[rev-vdW-DF2] hydroxylated α-cristobalite SiO2(101) (single silanols, 4.9 OH/nm²), band of the O-H stretch of weakly hydrogen-bonded OH bonded to Si (the higher in wavenumber of 2 such; 2 modes per cell) at the reacting site before the step Hf-O-H* + ZrCl4 → Hf-O-ZrCl3* + HCl (earlier: HfCl4 binds at O-H and loses Cl as HCl, then H2O replaces the grafted group's Cl with OH, releasing HCl (three times)), 1.6 nm² cell: average length of the bonds undergoing the stretching vibration = 0.976 Å